Simulation summary

Calculations on Fe_{Nb} in hexagonal Nb3S4 in P63/m (16.7% Fe) with BEEF-vdW yield a density of states within about 0.4 eV of the Fermi level of 0.425 states/eV per atom, a spin polarisation near the Fermi level of -4.05 %, a net spin moment of the cell of 2.47 μB and a largest spin moment on one atom of 2.716 μB.
Calculations on tetragonal Ni9Si2Sb in P4/mmm with hybrid DFT (HSE06) yield a density of states within about 0.4 eV of the Fermi level of 0.303 states/eV per atom, a shear modulus (Hill average) of 98.07 GPa, a Young's modulus (Hill average) of 255.6 GPa, an elastic constant C11 of 325.7 GPa, an elastic constant C12 of 157.0 GPa and an elastic constant C13 of 167.1 GPa.
Calculations on WRh3 in P63/mmc with hybrid DFT (HSE06) yield a density of states within about 0.4 eV of the Fermi level of 0.527 states/eV per atom.
With r2SCAN+D3(BJ), we obtain for neutral Va_{Pt} (next to 2 Ag and 8 Pt) in tetragonal Pt8Ag in I4/mmm (27-atom cell) a density of states within about 0.4 eV of the Fermi level of 0.990 states/eV per atom.